Calculated properties

With HSE06 on r2SCAN geometries, we obtain for a single Ga atom inserted into an amorphous SiCN:H network with 21 at.% H (charge +3, Fermi level at mid-gap, mean over cells' lowest sites) (remark: not checked against measurements; the glass is a bond-switching model; the guest binds to a flaw of the glass in some cells; the glass settled further in some cells) a solution energy relative to an isolated Ga atom of 0.45 eV.